DFT results

* polar o-ZrO2 with 3.12% of the cations replaced by Ca and 1.56% of the O sites left vacant as compensation, -1% biaxial strain relative to the polar phase's (111) plane, lowest-energy orientation for this phase, one Zr31CaO63 SQS cell: LDA (remark: not checked against measurements) short lattice constant of the pseudocubic cell 5.006 angstrom, intermediate pseudocubic lattice parameter 5.035 angstrom, longest pseudocubic lattice constant 5.192 angstrom
* antipolar orthorhombic (Pbca) ZrO2 with Ca on 3.12% of the cation sites and Mo on 3.12% of the cation sites, stress-free, one quasi-random Zr30CaMoO64 cell: r²SCAN (remark: not checked against measurements) short lattice constant of the pseudocubic cell 5.047 angstrom, intermediate pseudocubic lattice parameter 5.103 angstrom, longest pseudocubic lattice constant 5.269 angstrom